r2SCAN+rVV10 predicts that CuAu2InTe4 (I-42m, No. 121) has a ρλ product along the least favorable axis of 24.9 ×10⁻¹⁶ Ω m².
r²SCAN gives CaAu2Ga2 (P4/nmm, No. 129) a ρλ product along the least favorable axis of 41.8 ×10⁻¹⁶ Ω m².
r²SCAN predicts that Ni4PdSe8 (C2/m, No. 12) has a ρλ product along the least favorable axis of 25.6 ×10⁻¹⁶ Ω m².
r²SCAN gives Ba2YF8 (C2/m, No. 12) a ρλ product along the least favorable axis of 194 ×10⁻¹⁶ Ω m² and a spin polarization P of the electric current of -100 %.
r2SCAN+rVV10 predicts that In2GaSnSe6 (C2/c, No. 15) has a ρλ product along the least favorable axis of 295 ×10⁻¹⁶ Ω m².
r²SCAN gives La3N2Se (Cmcm) a ρλ product along the least favorable axis of 68.1 ×10⁻¹⁶ Ω m² and a spin polarization P of the electric current of 56 %.
r²SCAN gives Sr2MgZn3Ge4 (P-4m2, No. 115) a ρλ product along the least favorable axis of 143 ×10⁻¹⁶ Ω m².
r²SCAN predicts that VIr (Cmcm, No. 63) has a ρλ product along the least favorable axis of 71.4 ×10⁻¹⁶ Ω m².